1. diamond-cubic Ge (Fd-3m), W on Ge's site, at the measured lattice, charge -1, spin 1/2, about D2d symmetry, nucleus: Ge with 4 Ge at 2.45 Å, 6.17 Å from the atom with the most spin, mean of 4 alike: PBEsol on HSE06 geometries (remark: the isotropic part lacks core polarization) isotropic component of the germanium-73 hyperfine tensor -1.57 MHz, ⁷³Ge axial hyperfine parameter b (defined by A∥ = a + 2b) -0.24 MHz